Calculations on ScHCl2 on the mixed aluminum/scandium-terminated Al3Sc (111) surface with rev-vdW-DF2 yield an internal Sc-H bond length of the adsorbate of 2.07 Å.